DFT results

Crystal & Symmetry & Case & Functional & Volume per atom [Å³/atom] \\
\hline
GeTa₃Se₆ & P6₃22 & ISPIN = 1 & r²SCAN & 22.1 \\